Computed values

With DFT-r2SCAN, we obtain for MoBSb (C2/m) a net moment of 0.00 μB per atom.
Calculations on NbW2S5Cl (P-3m1) with HSE06+D3 yield a net moment of 0.00 μB per atom.